DFT results

Calculations on As substituting for Si (next to 4 Si) in Ge2Si5C in I-4 (1 in 20) with r2SCAN yield a lattice constant a of 5.255 Å, a lattice constant c of 10.20 Å, a mean distance from the doped site to its 4 nearest neighbours of 2.391 Å and a change in volume per atom of 0.043 %.
Calculations on ScAl3O6 (scandium aluminum oxide) in No. 8 with r2SCAN (remark: doubtful) yield a mean electron mass of 1.69 m_e.
With PBE, we obtain for the (100) surface plane of molybdenum diarsenide in No. 12 (d_slab = 15.8 Å) a work function of 4.52 eV.
Calculations on a neutral lithium interstitial (Li_i) in wurtzite aluminum nitride in No. 186 (48-atom supercell, referenced to the pure elements) with r2SCAN yield a defect formation energy of 4.38 eV.
With PBEsol, we obtain for the (001) surface of Ti4VN5 in Immm (22.2 Å film) a density of states within about 0.2 eV of the Fermi level of 0.485 states/eV per atom.
With HSE06, we obtain for iron-site cobalt (Co_Fe) in α-bismuth ferrite (substituted fraction x = 1/6) (remark: doubtful) a calculated widest gap near the Fermi level of 2.343 eV.
Calculations on the (0001) surface of TaSi in P63/mmc (14.8 Å film) with r2SCAN (remark: doubtful: it includes the strain energy of another functional's geometry) yield a surface energy of 1.41 J/m2.
Calculations on the (11-20) surface plane of Mn-Cu compound MnCu in No. 166 (d_slab = 6.4 Å) with PET-OMat-S (machine-learned potential) (remark: not the ground state) yield a surface energy of 1.74 J/m2.
With PBE, we obtain for LiCo2O4 (lithium cobalt oxide) in No. 10 (remark: doubtful) a density of states within about 0.4 eV of the Fermi level of 0.514 states/eV per atom and a spin polarisation near the Fermi level of -64.52 %.
Calculations on a (110) slab of Ni-Pd compound NiPd (slab thickness ca. 8 Å, Miller indices {100} referred to the underlying cubic lattice) with optB88-vdW yield a net moment of 0.53 μB/atom.
With PBE, we obtain for zinc-blende aluminum phosphide a bulk modulus of 83 GPa. Measurements on it find a bulk modulus of 95 GPa.
Calculations on nitrogen-site oxygen (O_N) (site 5 of 8) in ordered W0.375Mo0.625N in No. 156 (12.5% O doping) with r2SCAN yield a lattice constant a of 2.838 Å, a lattice constant c of 23.33 Å, a mean distance from the doped site to its 6 nearest neighbours of 2.296 Å and a change in volume per atom of 0.745 %.